DFT results

crystal	space group	functional	result
BaLaO2	No. 194	r2SCAN	net magnetization 0.00 μ_B/atom
Cu2CoSbO5	No. 14	r²SCAN+U+rVV10	enthalpy of formation -1.16 eV/atom